First-principles data

Within r2SCAN, orthorhombic Ga₄SbAs₃ in Amm2, no. 38 is found to have a volume of 25.6 Å³/atom.

Within HSE06, orthorhombic scandium zirconium oxide (Sc₂ZrO) in Cmmm, no. 65 is found to have a density of states within about 0.2 eV of the Fermi level of 0.653 states/eV per atom and a mean Fermi velocity of 3.822 10⁵ m/s.